DFT results

amorphous InGaZnO4 with 6.9 OH per nm², reaction O-ZnEt* + H2O → O-Zn(OH)* + C2H6 (co-reactant's ligand exchange; following O-H* + ZnEt2 → O-ZnEt* + C2H6; the grafted Zn is bonded to two O of the surface), 1.16 nm² cell; r2SCAN+rVV10 (remark: this method missed its lab check on barriers; one patch of a glass that a learned potential made; the barrier may be largely the molecule's release from another site); activation barrier (from the adsorbed state): 1.25 eV; transition-state energy (relative to the separated reactants): 0.22 eV; reverse barrier (from the adsorbed products): 1.03 eV
NH<sub>2</sub>/OH/NH-terminated amorphous Si<sub>2</sub>N<sub>2</sub>O (1.7, 3.4 and 3.4 groups/nm², respectively), reaction O-H* + SiH3Cl → O-SiH3* + HCl, 1.18 nm² cell; ωB97M-V//r2SCAN+rVV10 (remark: r2SCAN+rVV10 missed its lab check on barriers; its edge-sharing tetrahedra may be unusually reactive; one patch of a glass that a learned potential made; the slab has a lower form); activation barrier (from the adsorbed state): 0.68 eV; transition-state energy (relative to the separated reactants): 0.19 eV
TiN(111), with a full layer of O in the places of the next N, and H on one O in three, reaction O-H* + MoO2Br2 → O-MoO2Br* + HBr, 0.93 nm² cell; rev-vdW-DF2//r2SCAN+rVV10 (remark: r2SCAN+rVV10 missed its lab check on barriers; crowded by its periodic images; the adsorbed molecule is an ion; the path was followed in a higher electronic state); activation barrier (from the adsorbed state): 0.91 eV
clean AlAs(110) surface, reaction Zn (adatom) + Al (top layer) → Zn (top layer) + Al (adatom) (an adatom's exchange into the top layer), 1.36 nm² cell; HSE06-D3(BJ)//r2SCAN+rVV10 (remark: not checked against measurements); activation barrier: 1.62 eV; reverse barrier: 0.76 eV
α-cristobalite SiO<sub>2</sub>(101) surface with 4.9 single silanols/nm², etch step (*CH2)(*O)2SiF + HF(g) + NH3(g) → (*CH2)(*O)SiF2 + *OH + NH3(g) (HF breaking the Si-O back bond, with NH3 as the proton's relay; CH2 in place of one of the site's O neighbours), 1.63 nm² cell; RPBE//r2SCAN+rVV10 (remark: r2SCAN+rVV10 missed its lab check on barriers; a lower adsorbed state, with the proton already passed, may exist); activation barrier (from the adsorbed state): 1.46 eV
hydroxylated alpha-Al<sub>2</sub>O<sub>3</sub> (0001) surface with 15.3 bridging OH groups per square nanometre, reaction O-H* + O-HfCl3* → (O)2HfCl2* + HCl (later ligand exchange; following O-H* + HfCl4 → O-HfCl3* + HCl; the grafted Hf is bonded to one O and two OH of the surface), 1.37 nm² cell; HSE06-D3(BJ)//r2SCAN+rVV10 (remark: r2SCAN+rVV10 missed its lab check on barriers; a lower path may exist); activation barrier: 1.79 eV; reverse barrier (from an intermediate): 0.84 eV; overall barrier (largest rise from any state to a later one, desorption included): 2.17 eV
H-covered Si(001)-(2×1) with rebonded SB step edges, apart from the reacting sites, reaction AsCl3(g) → AsCl2* + Cl* (dissociative adsorption) at two neighbouring rebonded atoms at a step's foot (bare Si and bare Si), 4.73 nm² cell; r2SCAN+rVV10 (remark: this method missed its lab check on barriers; no saddle was found; the barrier from the intact adsorbed state is unknown); activation barrier (from the start of the path): 0.00 eV
non-crystalline TiO<sub>2</sub>, reaction Ti-O + H2O → Ti-OH + H-O of one molecule with one Ti-O bond, at one 2.02 Å bond picked as typical, with the attacked Ti bonded to 6 O, and the leaving O to 3 Ti at angles of 101° and 138° to the bond; PBE0-D3(BJ) on r2SCAN+rVV10 geometries (remark: barely checked against measurements; a learned potential made the glass; other bonds change too; probably about 0.2 eV too low, to judge by coupled cluster on molecules; the search is unsure in glasses with a metal; includes the molecule's move from another atom, where it may react more easily; the attacked bond doesn't fully break; a higher saddle may lie on the way); activation barrier (from the molecule's lowest state beside the bond): 0.40 eV
Mo(110) with 8.0 F per nm² on its terrace, etch step *MoF3 + *F → MoF4(g) (the Mo is an adatom, and takes F from the terrace), 1.12 nm² cell; r2SCAN+rVV10 (remark: not checked against measurements); activation barrier: 0.34 eV; reverse barrier (from the adsorbed products): 0.58 eV
Ru(0001), with a quarter layer of O in hcp hollows (2×2), reaction Ru(EtCp)2 → Ru(EtCp)* + EtCp* (Ru(EtCp)2 = bis(ethylcyclopentadienyl)ruthenium), 1.01 nm² cell; r2SCAN+rVV10 (remark: this method missed its lab check on barriers; a structure isn't fully relaxed; crowded by its periodic images; the saddle may be that of another motion); activation barrier (from the adsorbed state): 1.81 eV
AlN(0001) surface terminated by NH<sub>2</sub> on three quarters of the top Al and by NH<sub>3</sub> on the remaining quarter, reaction Ru(cymene)(chd) → Ru(cymene)* + chd (Ru(cymene)(chd) = (1,3-cyclohexadiene)(p-cymene)ruthenium), 1.00 nm² cell; HSE06-D3(BJ)//r2SCAN+rVV10 (remark: r2SCAN+rVV10 missed its lab check on barriers; a lower path may exist; crowded by its periodic images; from a constrained structure, not a true saddle; the polar slab has an unscreened field); activation barrier (from the adsorbed state): 3.12 eV
clean AlN(11-20) surface, reaction Ge (adatom) + Al (top layer) → Ge (top layer) + Al (adatom) (an adatom's exchange into the top layer), 1.07 nm² cell; r2SCAN+rVV10 (remark: not checked against measurements; a higher saddle may lie on the way); activation barrier: 2.63 eV; reverse barrier: 1.45 eV
β-Si<sub>3</sub>N<sub>4</sub>(0001) with surface densities of 6.0 NH<sub>2</sub>/nm² and 6.0 NH/nm², etch step (*N)2(*NH)Si(NH2) + HF(g) → (*N)2(*NH)SiF + NH3(g) (HF replacing NH2, with a neighbouring group of the surface as the proton's relay), 1.50 nm² cell; HSE06-D3(BJ)//r2SCAN+rVV10 (remark: r2SCAN+rVV10 missed its lab check on barriers; a higher saddle may lie on the way; the saddle covers only a later part of the step); activation barrier (from the adsorbed state): 1.67 eV; transition-state energy (relative to the separated reactants): 0.95 eV
amorphous HfO<sub>2</sub> with 6.7 OH per 100 Å² of surface, reaction C3H9OSi* + H* → C3H10OSi at a full inhibitor layer of hexamethyldisilazane (bound by SiMe3(NHSiMe3) + H* → SiC3H9* + SiC3H11N; 2.5 per nm²), 1.19 nm² cell; r2SCAN+rVV10 (remark: this method missed its lab check on layers' densities and losses; one patch of a glass that a learned potential made); activation barrier: 0.80 eV; reaction energy (to the adsorbed products): 0.79 eV; reaction energy (to the separated products): 2.28 eV; desorption energy of the gaseous product: 1.49 eV
Ir(111) surface, no adsorbates or surface termination groups, reaction WF5* → WF4* + F* (further dissociation; following WF6 → WF5* + F*; the grafted W is bonded to three Ir of the surface), 1.02 nm² cell; rev-vdW-DF2//r2SCAN+rVV10 (remark: not checked against measurements); activation barrier (from the start of the path): 0.19 eV; reverse barrier: 0.07 eV
H-terminated Ge(110) except at the reaction site, reaction AsH2C(CH3)3(g) → AsHC(CH3)3* + H* (dissociative adsorption) at two bonded surface atoms (bare Ge and bare Ge), 1.36 nm² cell; r2SCAN+rVV10 (remark: this method missed its lab check on barriers); activation barrier (from the adsorbed state): 0.71 eV; transition-state energy (relative to the separated reactants): -0.38 eV; reverse barrier: 1.26 eV